With PBEsol, we obtain for a neutral missing arsenic atom (site 3 of 8) in GaAl3As4 (Cm, no. 8) (32-atom cell, from the pure elements) a defect formation energy of 3.6 eV.
With HSE06+D3(BJ), we obtain for a neutral molybdenum-on-tungsten antisite defect (next to 5 S and 1 Te) in WMoS3Te (Pm, no. 6) (24-atom cell, from the pure elements) (remark: doubtful: it includes the strain energy of another functional's geometry) a defect formation energy of -0.3 eV.
Calculations on a neutral missing selenium atom in NaCrSe2 (P-3m1, no. 164) (36-atom cell, from the pure elements) with PBEsol yield a defect formation energy of 3.0 eV.
With r²SCAN+SOC, we obtain for a neutral H interstitial in ZnGaBi (F-43m) (24-atom cell, from the pure elements) (remark: doubtful: it includes the strain energy of another functional's geometry) a defect formation energy of 0.8 eV.